{"formula": "orthorhombic CuBiSCl2", "sg": "Cmcm, No. 63", "case": "(100)-oriented surface, 4.0 Å thick layer", "xc": "PBEsol+D3", "remark": "doubtful: it includes the strain energy of another functional's geometry", "γ_surf [J m⁻²]": 0.46}
{"formula": "zinc-blende aluminum monophosphide", "case": "(110)-oriented surface, 9.7 Å thick layer", "xc": "PBE+D3(BJ)", "γ_surf [J m⁻²]": 1.17}
{"formula": "FeCoTe2", "sg": "Imm2", "case": "(100) surface, 9.8 Å film", "xc": "SevenNet-l3i5 (machine-learned potential)", "γ_surf [J m⁻²]": 0.48}
{"formula": "stishovite (silicon(IV) oxide)", "sg": "P4_2/mnm, No. 136", "case": "(100)-oriented surface, 14.8 Å thick layer", "measured": "SiO2 (amorphous): mean surface energy = 0.26 J/m² (siloxane (Si-O-Si) surface)", "xc": "SevenNet-l3i5 (machine-learned potential)", "γ_surf [J m⁻²]": 1.04}
{"formula": "MgZn2O3", "sg": "Imm2", "case": "(010) surface, 4.8 Å film", "xc": "DFT (PBEsol)", "γ_surf [J m⁻²]": 1.11}
{"formula": "rhombohedral MgCuO3", "sg": "R-3, No. 148", "case": "(0001)-oriented surface, 13.7 Å thick layer", "xc": "r²SCAN+D3(BJ)", "remark": "doubtful: it includes the strain energy of another functional's geometry", "γ_surf [J m⁻²]": 1.08}
{"formula": "monoclinic Ni2GeSi", "sg": "P2_1/m, No. 11", "case": "(010)-oriented surface, 5.1 Å thick layer", "xc": "DFT (PBEsol)", "γ_surf [J m⁻²]": 1.87}
{"formula": "hexagonal Sr3AlN3", "sg": "P6_3/m, No. 176", "case": "(0001)-oriented surface, 5.3 Å thick layer", "xc": "PET-OMat-S (machine-learned potential)", "γ_surf [J m⁻²]": 0.47}
{"formula": "α-PbF2", "sg": "Pnma", "case": "(001) surface, 15.7 Å film", "xc": "DFT (r2SCAN)", "remark": "doubtful: it includes the strain energy of another functional's geometry", "γ_surf [J m⁻²]": 0.24}
{"formula": "monoclinic zirconium titanate (ZrTiO4)", "sg": "P2_1, No. 4", "case": "(001)-oriented surface, 10.3 Å thick layer", "xc": "RPBE", "remark": "doubtful: it includes the strain energy of another functional's geometry", "γ_surf [J m⁻²]": 2.01}
{"formula": "orthorhombic ZnSiN2", "sg": "Pna21", "case": "(100) surface, 7.9 Å film", "xc": "DFT (PBE)", "remark": "doubtful: it includes the strain energy of another functional's geometry", "γ_surf [J m⁻²]": 1.88}
{"formula": "half-Heusler NiMnSb", "sg": "F-43m", "case": "(110) surface, 8.3 Å film", "xc": "SevenNet-l3i5 (machine-learned potential)", "γ_surf [J m⁻²]": 1.21}